At the GGA-PBEsol level, Al8Fe4Ce (space group #139) shows a base-10 logarithm of the Kondo temperature in K of 3.5, a Kondo-model probability of an empty cerium 4f shell of 39 % and a mean 4f hybridization function Δ(E) between EF − 3 eV and EF of 141 meV.

According to r2SCAN+U, Ti3FeO8 (space group #65) has a largest atom-resolved magnetic moment of 3.38 μB, a saturation magnetisation μ_0M_s of 0.00 T and an E(lowest non-FM order) − E(FM) of -24.7 meV per magnetic atom.

At the r2SCAN+rVV10 level, Sn2CsBrCl4 (space group #140) shows a calculated E_gap of 2.89 eV.

At the r2SCAN+rVV10 level, BaNiSi2O6 (space group I4/mmm) shows a G of 40 GPa and an E of 105 GPa.

According to r2SCAN+U, MnBa2Cl6 (space group #148) has a net magnetization of 0.00 Bohr magnetons per atom.

At the PBEsol+DMFT at 600 K, paramagnetic level, perovskite RhSrO3 (space group #62) (double counting: following, kelvin: 600) shows a paramagnetic DMFT band gap of 0.0 eV, a m*/m_band (DMFT) of 1.6, a DMFT Sommerfeld coefficient Cel/T per formula unit of 24.7 mJ/(mol K²), a DMFT long-time local moment along one axis in the paramagnetic state, maximum over sites of 0.5 μB and a largest DMFT instantaneous on-site magnetic moment (z component) of 1.41 μB.

At the r²SCAN level, β-dicobalt chloride trihydroxide shows a maximum spin polarization of the current over all directions of 0.0 %, a maximum altermagnetic splitting ΔE_max of 0.00 eV and an avg. altermagnetic splitting ΔE_avg of 0.000 eV.

At the r2SCAN+U level, Li2MnO6P (space group #84) shows a crystal density of 3.12 g/cm^3 and a formation energy with respect to competing phases of 211 meV per atom.

At the r2SCAN+rVV10 level, Lu2Ca2S5 (space group #8) shows a mean atomic volume of 22.7 A^3/atom.

According to HSE, InFeSr2O5 (space group #46) (remark: from a coarse k-mesh) has an average altermagnetic spin splitting (HSE06) of 0.023 eV.

At the r2SCAN+rVV10 level, KSrI3 (space group Pnma) shows a mean atomic volume of 43.5 A^3/atom.

At the r²SCAN level, BaPd2SnAs (space group I4/mmm) shows a net magnetization of 0.00 Bohr magnetons per atom.